Simulation summary

trigonal Ba3Nb2O9Sr (space group P-3m1), +2.4% [11-20] uniaxial strain / r2SCAN (remark: doubtful: the result may have an error that comes from the set-up or the analysis) / electron band mass 0.89 mₑ
orthorhombic InS (space group Pnnm), sheared by +3% between the [010] and [001] axes / GLLB-SC / electron band mass 0.39 mₑ; vs experimental value: unstrained InS (orthorhombic, Pnnm): electron mass = 0.4 m_e
orthorhombic Mg4SSe3 (space group Pmm2) / HSE06 / electron band mass 0.22 mₑ
tetragonal Bi4Ge3O12 (space group I4/mmm) / rev-vdW-DF2 / electron band mass 0.42 mₑ
monoclinic C7H8N4S (space group P2_1), at 2 gigapascals / HSE06+D3 / electron band mass 5.37 mₑ
trigonal BaO8Zn7 (space group P3m1) / LAK / electron band mass 0.24 mₑ
Sb4S3Se2Te (space group P3m1) / r²SCAN+D3(BJ) / electron band mass 0.22 mₑ
trigonal F2O6P2Te (space group P-3) / r²SCAN+rVV10 / electron band mass 1.13 mₑ